According to a learned potential, quasi-harmonic to first order, on a structure that the potential relaxed and DFT didn't, orthorhombic CeReCo [No. 74] has an average linear thermal expansion coefficient at 300 K (machine-learning potential) of 7.9 10⁻⁶/K, a mean linear thermal expansion coefficient from 300 to 1000 K predicted by a machine-learning potential of 8.1 10⁻⁶/K, a Grüneisen γ (300 K, ML potential) of 1.41, a thermal pressure coefficient at 300 K from a machine-learning potential of 3.29 MPa/K, a lattice thermal expansion coefficient (1/a)(da/dT) at 300 K with an ML potential of 13.4 10⁻⁶/K and a MLIP-predicted axial thermal expansion coefficient α_b at 300 K of 9.5 10⁻⁶/K.

According to a learned potential, quasi-harmonic to first order, on a structure that the potential relaxed and DFT didn't, rhombohedral Sc2GaS4 [No. 166] has an average linear thermal expansion coefficient at 300 K (machine-learning potential) of 9.2 10⁻⁶/K, a mean linear thermal expansion coefficient from 300 to 1000 K predicted by a machine-learning potential of 10.1 10⁻⁶/K, a Grüneisen γ (300 K, ML potential) of 0.72, a thermal pressure coefficient at 300 K from a machine-learning potential of 1.10 MPa/K, a lattice thermal expansion coefficient (1/a)(da/dT) at 300 K with an ML potential of 11.1 10⁻⁶/K and a MLIP-predicted axial thermal expansion coefficient α_b at 300 K of 11.1 10⁻⁶/K.

At the a learned potential, quasi-harmonic to first order, on a structure that the potential relaxed and DFT didn't level, Ti3Fe2Ga [Fd-3m] shows an average linear thermal expansion coefficient at 300 K (machine-learning potential) of 10.2 10⁻⁶/K, a mean linear thermal expansion coefficient from 300 to 1000 K predicted by a machine-learning potential of 10.9 10⁻⁶/K, a Grüneisen γ (300 K, ML potential) of 1.65, a thermal pressure coefficient at 300 K from a machine-learning potential of 4.37 MPa/K, a lattice thermal expansion coefficient (1/a)(da/dT) at 300 K with an ML potential of 10.2 10⁻⁶/K and a MLIP-predicted axial thermal expansion coefficient α_b at 300 K of 10.2 10⁻⁶/K.

According to a learned potential, quasi-harmonic to first order, on a structure that the potential relaxed and DFT didn't, tetragonal ordered MgBe4Se3.5S1.5 [No. 115] has an average linear thermal expansion coefficient at 300 K (machine-learning potential) of 6.5 10⁻⁶/K, a mean linear thermal expansion coefficient from 300 to 1000 K predicted by a machine-learning potential of 8.2 10⁻⁶/K, a Grüneisen γ (300 K, ML potential) of 0.82, a thermal pressure coefficient at 300 K from a machine-learning potential of 1.54 MPa/K, a lattice thermal expansion coefficient (1/a)(da/dT) at 300 K with an ML potential of 6.6 10⁻⁶/K and a MLIP-predicted axial thermal expansion coefficient α_b at 300 K of 6.6 10⁻⁶/K.

According to a learned potential, quasi-harmonic to first order, on a structure that the potential relaxed and DFT didn't, Cs2HgPdF6 [Fm-3m] has an average linear thermal expansion coefficient at 300 K (machine-learning potential) of 12.1 10⁻⁶/K, a mean linear thermal expansion coefficient from 300 to 1000 K predicted by a machine-learning potential of 13.2 10⁻⁶/K, a Grüneisen γ (300 K, ML potential) of 1.19, a thermal pressure coefficient at 300 K from a machine-learning potential of 2.59 MPa/K, a lattice thermal expansion coefficient (1/a)(da/dT) at 300 K with an ML potential of 12.1 10⁻⁶/K and a MLIP-predicted axial thermal expansion coefficient α_b at 300 K of 12.1 10⁻⁶/K.

At the a learned potential, quasi-harmonic to first order, on a structure that the potential relaxed and DFT didn't level, rhombohedral BeGaBO4 [No. 146] shows an average linear thermal expansion coefficient at 300 K (machine-learning potential) of 2.2 10⁻⁶/K, a mean linear thermal expansion coefficient from 300 to 1000 K predicted by a machine-learning potential of 4.4 10⁻⁶/K, a Grüneisen γ (300 K, ML potential) of 0.50, a thermal pressure coefficient at 300 K from a machine-learning potential of 1.31 MPa/K, a lattice thermal expansion coefficient (1/a)(da/dT) at 300 K with an ML potential of 1.9 10⁻⁶/K and a MLIP-predicted axial thermal expansion coefficient α_b at 300 K of 1.9 10⁻⁶/K.

At the a learned potential, quasi-harmonic to first order, on a structure that the potential relaxed and DFT didn't level, orthorhombic CsAgSe [No. 63] shows an average linear thermal expansion coefficient at 300 K (machine-learning potential) of 25.8 10⁻⁶/K, a Grüneisen γ (300 K, ML potential) of 1.11, a thermal pressure coefficient at 300 K from a machine-learning potential of 1.29 MPa/K, a lattice thermal expansion coefficient (1/a)(da/dT) at 300 K with an ML potential of 36.0 10⁻⁶/K, a MLIP-predicted axial thermal expansion coefficient α_b at 300 K of 6.0 10⁻⁶/K and an α_c (300 K, MLIP) of 35.6 10⁻⁶/K.